Computed values

Formula & Case & Theory & Remark & Initial-state Ga 1s core-level binding energy shift relative to the Ga average in the defect-free film [eV] & Initial-state Ga 1s core-level binding energy shift relative to the same atom in the defect-free structure [eV] \\
\hline
amorphous InGaZnO4 & Ga atom (bonded to 4 O; 3.16 Å from the defect) at interstitial H (charge -1; as a hydroxyl; nearest metals Ga at 2.5 Å, Ga at 2.7 Å, In at 2.8 Å, Ga at 3.2 Å and Zn at 3.2 Å) & DFT (r2SCAN) & not checked against measurements; a learned potential made the glass; it may ionize in a larger cell; metals trap two of the electrons, and in HSE06 such forms are almost never as stable as charge +1; includes a lasting rearrangement of the glass; without the cell's charged background, about 0.2 eV higher per unit of positive charge; with the core hole its sign may differ & 0.05 & 0.13 \\
amorphous Ga2O3 & Ga atom (bonded to 5 O; 3.40 Å from the defect) at interstitial H (charge +1; as a hydroxyl; nearest metals Ga at 2.4 Å, Ga at 2.5 Å, Ga at 2.7 Å, Ga at 3.1 Å and Ga at 3.3 Å) & DFT (r2SCAN) & not checked against measurements; a learned potential made the glass; includes a lasting rearrangement of the glass; without the cell's charged background, about 0.2 eV higher per unit of positive charge; with the core hole its sign may differ & 0.04 & 0.23 \\
amorphous In-Ga-Zn oxide (In:Ga:Zn = 1:3:2) & Ga atom (bonded to 4 O; 2.77 Å from the defect) at an O vacancy (charge +2; the missing O was bonded to 1 In, 1 Ga and 1 Zn; nearest metals Zn at 1.7 Å, Ga at 2.0 Å, In at 2.3 Å, Ga at 2.6 Å and Ga at 2.8 Å) & DFT (r2SCAN) & not checked against measurements; a learned potential made the glass; without the cell's charged background, about 0.2 eV higher per unit of positive charge; with the core hole its sign may differ & 0.68 & 0.46 \\